Simulation summary

[r2SCAN+rVV10] CaF2(110) on an Y2O3(110) substrate: work of interfacial separation = 2.01 J/m2, shortest film–substrate distance = 2.22 Å, dipole-induced potential shift at the interface = -0.0998 eV
[r2SCAN+rVV10] rock-salt NbN(100) on a SiS2(010) substrate (remark: this method failed a lab check: work of separation): work of interfacial separation = 0.436 J/m2
[a dielectric-dependent hybrid + spin-orbit coupling] SrZrO3/SrSnO3 heterojunction, strained to SrZrO3 (001): VBO (SrZrO3 relative to SrSnO3) = 0.0692 eV, calculated band gap Eg of SrZrO3 = 5.93 eV, calculated band gap Eg of SrSnO3 = 4.02 eV
[r2SCAN+rVV10] YGe(111) on a Ba3As2O8(01-15) substrate (remark: this method failed a lab check: work of separation): work of interfacial separation = 1.13 J/m2
[r2SCAN+rVV10 with HSE06 band edges] Ta2O5(111)/BaGeF6(10-10) junction: VBO (Ta2O5 relative to BaGeF6) = 3.07 eV, CBO (Ta2O5 relative to BaGeF6) = -0.798 eV
[r2SCAN+rVV10] hexagonal YSi2(11-20) on a Co2FeAl(111) substrate: work of interfacial separation = 4.08 J/m2, shortest film–substrate distance = 2.22 Å, contact potential = -0.239 eV
[r2SCAN+rVV10] NbB(010) on a Ru(0001) substrate: work of interfacial separation = 5.03 J/m2, shortest film–substrate distance = 2.45 Å, contact potential = -1.09 eV
[r2SCAN+rVV10] Fd-3m YNi2(100) on R-3m CaCN2(01-12) (remark: this method failed a lab check: work of separation): work of interfacial separation = 0.965 J/m2
[r2SCAN+rVV10] interface between Cu(111) and Na2O(111): interfacial distance = 2.82 Å
[r2SCAN+rVV10 with HSE06 band edges] CoSi(110) deposited on rhombohedral GeTe(11-20) (remark: this method failed a lab check: a barrier's change between two metals on one substrate): n-SBH = 0.891 eV
[r2SCAN+rVV10] Hf(10-11) on a Sr2Ta2O7(010) substrate (remark: this method failed a lab check: work of separation): work of interfacial separation = 1.85 J/m2
[r2SCAN+rVV10 with HSE06 band edges] WSe2(0001)/hexagonal CdSe(0001)A junction: VBO (WSe2 relative to CdSe) = 0.353 eV, CBO (WSe2 relative to CdSe) = 0.311 eV
[a dielectric-dependent hybrid + spin-orbit coupling] β-AlInxGa1−xO3 (x = 0.25)/β-(AlxGa1−x)2O3 (x = 0.375) heterojunction, strained to β-Ga2O3 (001) (remark: this method failed a lab check: barrier for holes): VBO (β-AlIn0.25Ga0.75O3 relative to β-Al0.75Ga1.25O3) = -0.0961 eV
[r2SCAN+rVV10] interface between Rh(111) and ZnO(10−10): interfacial distance = 2.09 Å
[r2SCAN+rVV10 with HSE06 band edges] K2SiF6(110)/Si(110) junction: VBO (K2SiF6 relative to Si) = -6.43 eV, CBO (K2SiF6 relative to Si) = 2.65 eV
[r2SCAN+rVV10] Hf2Te(001) on a body-centered cubic W(110) substrate: work of interfacial separation = 2.56 J/m2, shortest film–substrate distance = 2.75 Å, contact potential = -1.54 eV